Relaxed structures from a DFT study of SiH3 adsorbed on Si-terminated TaSi2(10-12) precovered with 17.7 Ta per nm²

They can include metastable forms and reference structures, such as a clean host or a free molecule. Learned potentials proposed many of the starting structures, and made any amorphous part.

A slab (H3Si61Ta54), relaxed in rev-vdW-DF2 with the first 45 atoms held:
118
Lattice="14.3049 0 0 -4.6427 10.6756 0 0 0 27.5" pbc="T T F"
Si 10.787 1.638 6
Si 6.519 2.264 6.038
Si -0.298 5.197 6
Si 9.74 5.822 6.038
Si 2.923 8.755 6
Si -1.344 9.381 6.038
Si 13.721 0.529 6.488
Si 2.636 4.087 6.488
Si 5.857 7.646 6.488
Ta 8.317 0.564 6.88
Si 4.068 1.101 6.86
Ta 11.538 4.123 6.88
Si 7.289 4.66 6.86
Ta 0.454 7.681 6.88
Si 10.509 8.218 6.86
Ta 0.257 3.004 7.31
Ta 3.478 6.563 7.31
Ta 6.698 10.121 7.31
Ta 1.67 0.107 7.74
Ta 4.891 3.665 7.74
Ta 8.112 7.224 7.74
Si 9.069 3.049 7.759
Si -2.015 6.607 7.759
Si 1.205 10.166 7.759
Si 12.182 1.921 8.132
Si 1.098 5.48 8.132
Si 4.319 9.038 8.132
Si 6.761 2.045 8.581
Si 2.493 2.671 8.62
Si 9.981 5.604 8.581
Si 5.714 6.229 8.62
Si -1.103 9.162 8.581
Si 8.935 9.788 8.62
Si 9.695 0.936 9.069
Si -1.389 4.494 9.069
Si 1.831 8.053 9.069
Si 0.042 1.508 9.442
Si 3.263 5.067 9.442
Si 6.483 8.625 9.442
Ta 4.291 0.971 9.461
Ta 7.512 4.53 9.461
Ta 10.733 8.088 9.461
Ta 10.536 3.411 9.891
Ta -0.548 6.97 9.891
Ta 2.672 10.528 9.891
Ta 11.948 0.491 10.337
Ta 0.862 4.046 10.343
Ta 4.089 7.618 10.325
Si 5.027 3.44 10.36
Si 8.256 7.004 10.352
Si -2.836 10.562 10.366
Si 8.147 2.326 10.716
Si 11.364 5.89 10.701
Si 0.302 9.447 10.692
Si 1.719 6.591 11.144
Si 2.735 2.434 11.213
Si 12.801 2.998 11.207
Si 5.952 5.993 11.178
Si 9.189 9.559 11.2
Si 4.916 10.155 11.195
Si 5.683 1.306 11.643
Si 8.899 4.845 11.63
Si -2.175 8.392 11.622
Si 10.276 1.942 12.027
Si -0.817 5.509 12.016
Si 2.441 9.049 11.997
Ta 3.491 4.913 12.095
Ta 6.711 8.472 12.072
Ta 0.315 1.365 12.172
Ta 3.371 0.187 12.419
Ta 6.553 3.77 12.419
Ta 9.765 7.312 12.444
Ta 7.949 0.848 12.827
Ta 11.175 4.418 12.795
Ta 0.111 7.941 12.76
Si 1.038 3.973 12.946
Si 12.012 0.286 12.958
Si 4.195 7.388 12.956
Si 6.84 6.247 13.506
Si 10.005 9.713 13.585
Si 3.376 2.708 13.669
Si 12.792 2.805 13.815
Si 1.945 6.545 13.782
Si 5.101 10.002 13.866
Ta -2.147 8.348 14.248
Ta 5.544 1.369 14.29
Ta 8.877 4.871 14.276
Ta -0.663 5.424 14.545
Ta 2.576 9.085 14.526
Ta 10.378 1.864 14.58
Si 7.626 2.761 14.63
Si -0.085 9.763 14.583
Si 10.905 6.276 14.658
Ta 5.115 4.452 14.808
Ta 2.124 0.491 14.861
Ta 8.355 7.95 14.905
Ta 5.519 7.837 15.102
Ta 13.298 0.666 15.161
Ta 0.591 2.78 15.198
Ta 2.336 4.617 15.26
Ta 8.265 0.609 15.925
Ta 11.519 4.085 15.888
Ta 0.514 7.605 15.916
Ta 3.329 6.851 16.098
Ta 6.566 10.132 16.147
Ta 7.102 5.651 16.234
Ta 3.788 2.169 16.283
Ta 10.31 9.126 16.367
Ta 9.002 3.363 16.73
Ta -1.989 6.811 16.744
Ta 1.155 10.501 16.708
Ta 6.328 2.642 16.896
Ta 9.63 6.145 16.927
Ta -1.404 9.546 16.907
Si 13.292 0.219 17.673
H 7.203 10.189 18.034
H 9.641 9.655 18.146
H 13.44 0.997 18.941

A slab (H3Si61Ta54), relaxed in rev-vdW-DF2 with the first 45 atoms held:
118
Lattice="14.3049 0 0 -4.6427 10.6756 0 0 0 27.5" pbc="T T F"
Si 10.787 1.638 6
Si 6.519 2.264 6.038
Si -0.298 5.197 6
Si 9.74 5.822 6.038
Si 2.923 8.755 6
Si -1.344 9.381 6.038
Si 13.721 0.529 6.488
Si 2.636 4.087 6.488
Si 5.857 7.646 6.488
Ta 8.317 0.564 6.88
Si 4.068 1.101 6.86
Ta 11.538 4.123 6.88
Si 7.289 4.66 6.86
Ta 0.454 7.681 6.88
Si 10.509 8.218 6.86
Ta 0.257 3.004 7.31
Ta 3.478 6.563 7.31
Ta 6.698 10.121 7.31
Ta 1.67 0.107 7.74
Ta 4.891 3.665 7.74
Ta 8.112 7.224 7.74
Si 9.069 3.049 7.759
Si -2.015 6.607 7.759
Si 1.205 10.166 7.759
Si 12.182 1.921 8.132
Si 1.098 5.48 8.132
Si 4.319 9.038 8.132
Si 6.761 2.045 8.581
Si 2.493 2.671 8.62
Si 9.981 5.604 8.581
Si 5.714 6.229 8.62
Si -1.103 9.162 8.581
Si 8.935 9.788 8.62
Si 9.695 0.936 9.069
Si -1.389 4.494 9.069
Si 1.831 8.053 9.069
Si 0.042 1.508 9.442
Si 3.263 5.067 9.442
Si 6.483 8.625 9.442
Ta 4.291 0.971 9.461
Ta 7.512 4.53 9.461
Ta 10.733 8.088 9.461
Ta 10.536 3.411 9.891
Ta -0.548 6.97 9.891
Ta 2.672 10.528 9.891
Ta 11.95 0.491 10.345
Ta 0.862 4.045 10.344
Ta 4.087 7.619 10.318
Si 5.029 3.442 10.361
Si 8.259 7.001 10.352
Si -2.834 10.564 10.361
Si 8.151 2.333 10.72
Si 11.359 5.887 10.707
Si 0.306 9.449 10.685
Si 1.724 6.587 11.14
Si 2.731 2.433 11.214
Si 12.795 2.999 11.216
Si 5.946 5.993 11.182
Si 9.186 9.556 11.191
Si 4.916 10.16 11.182
Si 5.681 1.31 11.647
Si -2.171 8.393 11.608
Si 8.89 4.846 11.651
Si 10.289 1.932 12.029
Si -0.822 5.512 12.019
Si 2.445 9.048 11.99
Ta 3.492 4.913 12.097
Ta 6.701 8.47 12.057
Ta 0.321 1.364 12.175
Ta 3.372 0.18 12.415
Ta 6.549 3.774 12.431
Ta 9.767 7.319 12.433
Ta 0.124 7.939 12.746
Ta 7.945 0.845 12.821
Ta 11.165 4.428 12.82
Si 1.038 3.982 12.947
Si 4.207 7.393 12.94
Si 12.033 0.218 12.996
Si 6.769 6.266 13.54
Si 10.05 9.708 13.53
Si 3.383 2.706 13.667
Si 12.806 2.789 13.804
Si 1.963 6.559 13.789
Si 5.115 10.034 13.832
Ta -2.096 8.338 14.225
Ta 5.557 1.376 14.298
Ta 8.821 4.916 14.303
Ta -0.665 5.433 14.548
Ta 2.582 9.102 14.52
Ta 10.431 1.839 14.585
Si 7.666 2.75 14.63
Si -0.065 9.771 14.575
Si 10.853 6.327 14.68
Ta 5.132 4.412 14.829
Ta 2.124 0.488 14.855
Ta 8.257 8.057 14.854
Ta 13.347 0.603 15.148
Ta 5.435 7.92 15.135
Ta 0.585 2.785 15.185
Ta 2.34 4.62 15.246
Ta 8.267 0.598 15.93
Ta 11.538 4.109 15.853
Ta 0.521 7.616 15.925
Ta 3.296 6.874 16.135
Ta 6.567 10.112 16.089
Ta -3.911 8.997 16.195
Ta 3.786 2.173 16.282
Ta 6.996 5.782 16.327
Ta 9.035 3.343 16.744
Ta -2.004 6.809 16.727
Ta 1.15 10.516 16.711
Ta 6.333 2.695 16.943
Ta 9.601 6.089 16.939
Ta -1.39 9.563 16.921
H 6.745 5.857 18.233
Si 7.533 4.419 18.576
H 6.228 3.321 18.765
H 7.52 4.728 20.043

A slab (H3Si61Ta54), relaxed in rev-vdW-DF2 with the first 45 atoms held:
118
Lattice="14.3049 0 0 -4.6427 10.6756 0 0 0 27.5" pbc="T T F"
Si 10.787 1.638 6
Si 6.519 2.264 6.038
Si -0.298 5.197 6
Si 9.74 5.822 6.038
Si 2.923 8.755 6
Si -1.344 9.381 6.038
Si 13.721 0.529 6.488
Si 2.636 4.087 6.488
Si 5.857 7.646 6.488
Ta 8.317 0.564 6.88
Si 4.068 1.101 6.86
Ta 11.538 4.123 6.88
Si 7.289 4.66 6.86
Ta 0.454 7.681 6.88
Si 10.509 8.218 6.86
Ta 0.257 3.004 7.31
Ta 3.478 6.563 7.31
Ta 6.698 10.121 7.31
Ta 1.67 0.107 7.74
Ta 4.891 3.665 7.74
Ta 8.112 7.224 7.74
Si 9.069 3.049 7.759
Si -2.015 6.607 7.759
Si 1.205 10.166 7.759
Si 12.182 1.921 8.132
Si 1.098 5.48 8.132
Si 4.319 9.038 8.132
Si 6.761 2.045 8.581
Si 2.493 2.671 8.62
Si 9.981 5.604 8.581
Si 5.714 6.229 8.62
Si -1.103 9.162 8.581
Si 8.935 9.788 8.62
Si 9.695 0.936 9.069
Si -1.389 4.494 9.069
Si 1.831 8.053 9.069
Si 0.042 1.508 9.442
Si 3.263 5.067 9.442
Si 6.483 8.625 9.442
Ta 4.291 0.971 9.461
Ta 7.512 4.53 9.461
Ta 10.733 8.088 9.461
Ta 10.536 3.411 9.891
Ta -0.548 6.97 9.891
Ta 2.672 10.528 9.891
Ta 11.948 0.491 10.338
Ta 0.861 4.048 10.347
Si 8.254 7.002 10.347
Ta 4.088 7.617 10.327
Si 5.03 3.443 10.366
Si -2.833 10.564 10.365
Si 8.148 2.33 10.721
Si 11.37 5.887 10.697
Si 0.306 9.45 10.687
Si 2.73 2.434 11.212
Si 12.801 2.996 11.204
Si 5.945 5.987 11.181
Si 1.718 6.595 11.153
Si 9.184 9.553 11.186
Si 4.914 10.158 11.192
Si 5.689 1.31 11.649
Si 8.902 4.845 11.619
Si -2.175 8.394 11.621
Si 10.287 1.936 12.031
Si -0.818 5.52 12.024
Si 2.441 9.055 11.995
Ta 3.482 4.91 12.103
Ta 6.706 8.464 12.065
Ta 0.31 1.356 12.174
Ta 3.379 0.19 12.413
Ta 6.56 3.779 12.429
Ta 9.768 7.305 12.424
Ta 7.952 0.856 12.84
Ta 11.177 4.418 12.793
Ta 0.111 7.961 12.762
Si 12.023 0.248 12.968
Si 1.027 3.974 12.955
Si 4.192 7.382 12.961
Si 6.82 6.241 13.516
Si 10.002 9.69 13.534
Si 3.356 2.693 13.667
Si 12.795 2.796 13.813
Si 1.934 6.558 13.792
Si 5.115 9.994 13.838
Ta 5.544 1.386 14.291
Ta 8.9 4.875 14.252
Ta -2.133 8.373 14.259
Ta 2.592 9.086 14.521
Ta 10.412 1.847 14.59
Ta -0.679 5.441 14.551
Si 10.903 6.304 14.647
Si -0.082 9.794 14.618
Si 7.611 2.794 14.656
Ta 2.062 0.495 14.812
Ta 5.052 4.437 14.81
Ta 8.341 7.958 14.869
Ta 13.316 0.612 15.131
Ta 5.493 7.841 15.131
Ta 0.563 2.785 15.21
Ta 2.301 4.626 15.265
Ta 8.298 0.622 15.891
Ta 11.511 4.116 15.885
Ta 0.506 7.622 15.935
Ta 6.584 10.068 16.05
Ta 3.306 6.845 16.114
Ta 7.097 5.567 16.195
Ta -3.94 9.087 16.242
Ta 3.683 2.156 16.342
Ta 9.003 3.342 16.732
Ta -2.013 6.867 16.737
Ta 1.212 10.453 16.757
Ta 6.304 2.567 16.908
Ta 9.609 6.121 16.906
Ta -1.406 9.671 16.993
H 3.401 2.186 18.243
Si 4.323 0.835 18.578
H -1.548 10.346 18.8
H 4.338 1.159 20.041

A slab (H3Si61Ta54), relaxed in rev-vdW-DF2 with the first 45 atoms held:
118
Lattice="14.3049 0 0 -4.6427 10.6756 0 0 0 27.5" pbc="T T F"
Si 10.787 1.638 6
Si 6.519 2.264 6.038
Si -0.298 5.197 6
Si 9.74 5.822 6.038
Si 2.923 8.755 6
Si -1.344 9.381 6.038
Si 13.721 0.529 6.488
Si 2.636 4.087 6.488
Si 5.857 7.646 6.488
Ta 8.317 0.564 6.88
Si 4.068 1.101 6.86
Ta 11.538 4.123 6.88
Si 7.289 4.66 6.86
Ta 0.454 7.681 6.88
Si 10.509 8.218 6.86
Ta 0.257 3.004 7.31
Ta 3.478 6.563 7.31
Ta 6.698 10.121 7.31
Ta 1.67 0.107 7.74
Ta 4.891 3.665 7.74
Ta 8.112 7.224 7.74
Si 9.069 3.049 7.759
Si -2.015 6.607 7.759
Si 1.205 10.166 7.759
Si 12.182 1.921 8.132
Si 1.098 5.48 8.132
Si 4.319 9.038 8.132
Si 6.761 2.045 8.581
Si 2.493 2.671 8.62
Si 9.981 5.604 8.581
Si 5.714 6.229 8.62
Si -1.103 9.162 8.581
Si 8.935 9.788 8.62
Si 9.695 0.936 9.069
Si -1.389 4.494 9.069
Si 1.831 8.053 9.069
Si 0.042 1.508 9.442
Si 3.263 5.067 9.442
Si 6.483 8.625 9.442
Ta 4.291 0.971 9.461
Ta 7.512 4.53 9.461
Ta 10.733 8.088 9.461
Ta 10.536 3.411 9.891
Ta -0.548 6.97 9.891
Ta 2.672 10.528 9.891
Ta 11.95 0.491 10.337
Ta 0.866 4.045 10.349
Si 8.258 7 10.345
Ta 4.09 7.613 10.334
Si 5.03 3.44 10.357
Si -2.835 10.565 10.359
Si 8.145 2.329 10.719
Si 11.365 5.89 10.703
Si 0.3 9.453 10.695
Si 1.722 6.591 11.149
Si 2.738 2.432 11.215
Si 12.794 3.004 11.205
Si 5.955 5.994 11.186
Si 9.189 9.562 11.19
Si 4.921 10.155 11.178
Si 8.884 4.847 11.645
Si -2.175 8.395 11.622
Si 5.682 1.294 11.655
Si 10.288 1.927 12.021
Si -0.816 5.504 12.013
Si 2.445 9.042 11.991
Ta 3.506 4.916 12.095
Ta 6.716 8.475 12.059
Ta 0.311 1.369 12.159
Ta 3.348 0.186 12.42
Ta 6.536 3.771 12.436
Ta 9.761 7.322 12.425
Ta 7.955 0.824 12.817
Ta 11.162 4.422 12.797
Ta 0.118 7.943 12.761
Si 12.032 0.247 12.972
Si 1.036 3.953 12.959
Si 4.207 7.391 12.989
Si 6.831 6.284 13.535
Si -4.224 9.748 13.531
Si 3.532 2.71 13.613
Si 12.799 2.808 13.792
Si 1.918 6.537 13.815
Si 5.136 10.031 13.826
Ta 5.619 1.356 14.318
Ta 8.846 4.908 14.305
Ta -2.122 8.375 14.256
Ta -0.7 5.414 14.539
Ta 2.604 9.106 14.507
Ta 10.415 1.878 14.577
Si 7.708 2.727 14.609
Si 10.896 6.309 14.633
Si -0.055 9.783 14.606
Ta 2.148 0.566 14.879
Ta 5.185 4.459 14.855
Ta 8.371 8.052 14.861
Ta 13.341 0.643 15.12
Ta 5.528 7.931 15.14
Ta 0.534 2.82 15.236
Ta 2.387 4.55 15.203
Ta 8.339 0.582 15.945
Ta 11.501 4.124 15.888
Ta 0.499 7.592 15.901
Ta 3.38 6.812 16.081
Ta 6.616 10.136 16.069
Ta 3.86 2.181 16.282
Ta 7.089 5.749 16.279
Ta -3.905 9.148 16.256
Ta 9.007 3.394 16.729
Ta -2.01 6.83 16.741
Ta 1.279 10.365 16.804
Ta 6.395 2.553 16.889
Ta 9.624 6.193 16.904
Ta -1.362 9.591 16.914
H 3.439 7.391 17.949
Si 1.876 7.972 18.028
H 2.362 9.545 18.247
H 1.699 7.62 19.473

A slab (H3Si61Ta54), relaxed in rev-vdW-DF2 with the first 45 atoms held:
118
Lattice="14.3049 0 0 -4.6427 10.6756 0 0 0 27.5" pbc="T T F"
Si 10.787 1.638 6
Si 6.519 2.264 6.038
Si -0.298 5.197 6
Si 9.74 5.822 6.038
Si 2.923 8.755 6
Si -1.344 9.381 6.038
Si 13.721 0.529 6.488
Si 2.636 4.087 6.488
Si 5.857 7.646 6.488
Ta 8.317 0.564 6.88
Si 4.068 1.101 6.86
Ta 11.538 4.123 6.88
Si 7.289 4.66 6.86
Ta 0.454 7.681 6.88
Si 10.509 8.218 6.86
Ta 0.257 3.004 7.31
Ta 3.478 6.563 7.31
Ta 6.698 10.121 7.31
Ta 1.67 0.107 7.74
Ta 4.891 3.665 7.74
Ta 8.112 7.224 7.74
Si 9.069 3.049 7.759
Si -2.015 6.607 7.759
Si 1.205 10.166 7.759
Si 12.182 1.921 8.132
Si 1.098 5.48 8.132
Si 4.319 9.038 8.132
Si 6.761 2.045 8.581
Si 2.493 2.671 8.62
Si 9.981 5.604 8.581
Si 5.714 6.229 8.62
Si -1.103 9.162 8.581
Si 8.935 9.788 8.62
Si 9.695 0.936 9.069
Si -1.389 4.494 9.069
Si 1.831 8.053 9.069
Si 0.042 1.508 9.442
Si 3.263 5.067 9.442
Si 6.483 8.625 9.442
Ta 4.291 0.971 9.461
Ta 7.512 4.53 9.461
Ta 10.733 8.088 9.461
Ta 10.536 3.411 9.891
Ta -0.548 6.97 9.891
Ta 2.672 10.528 9.891
Ta 11.952 0.498 10.342
Ta 4.083 7.617 10.3
Si 5.016 3.442 10.361
Ta 0.86 4.042 10.352
Si 8.264 7.004 10.355
Si -2.829 10.562 10.367
Si 8.165 2.325 10.701
Si 11.364 5.882 10.715
Si 0.298 9.439 10.697
Si 1.731 6.572 11.143
Si 2.733 2.438 11.229
Si 12.794 3.01 11.234
Si 5.952 5.997 11.157
Si 9.184 9.556 11.187
Si 4.919 10.174 11.169
Si 5.671 1.305 11.629
Si -2.15 8.384 11.606
Si 8.909 4.869 11.666
Si 10.286 1.942 12.03
Si -0.815 5.512 12.037
Ta 6.697 8.478 12.038
Si 2.436 9.063 11.989
Ta 3.504 4.906 12.138
Ta 0.324 1.369 12.184
Ta 3.366 0.166 12.435
Ta 6.593 3.762 12.372
Ta 9.764 7.33 12.453
Ta 7.932 0.832 12.793
Ta 11.163 4.448 12.85
Ta 0.168 7.914 12.776
Si 4.182 7.46 12.864
Si 12.035 0.216 12.988
Si 1.059 4.008 12.977
Si 6.727 6.264 13.504
Si 10.071 9.71 13.5
Si 3.282 2.656 13.735
Si 12.804 2.796 13.828
Si 5.121 10.057 13.806
Si 2.041 6.571 13.95
Ta -2.074 8.275 14.204
Ta 5.532 1.36 14.254
Ta 8.731 4.933 14.388
Ta 2.586 9.11 14.524
Ta 10.405 1.837 14.585
Si 7.676 2.701 14.575
Ta -0.672 5.427 14.576
Si -0.079 9.753 14.599
Ta 5.207 4.331 14.679
Si 10.816 6.304 14.691
Ta 8.116 8.145 14.83
Ta 2.095 0.423 14.902
Ta 13.332 0.584 15.14
Ta 5.374 7.941 15.064
Ta 0.601 2.76 15.188
Ta 2.42 4.599 15.357
Ta 8.227 0.577 15.924
Ta 11.502 4.09 15.874
Ta 0.526 7.628 15.991
Ta 10.359 8.876 16.101
Ta 6.471 10.166 16.127
Ta 3.769 2.149 16.362
Ta 6.746 5.822 16.383
Ta 3.288 6.885 16.522
Ta 9.028 3.299 16.715
Ta -2.044 6.703 16.744
Ta 1.031 10.657 16.717
Ta 6.33 2.85 16.834
Ta 9.469 6.121 16.857
H 5.293 7.274 16.877
Ta -1.465 9.451 16.941
Si 4.36 4.6 17.224
H 1.727 7.367 17.477
H 5.129 1.592 17.836
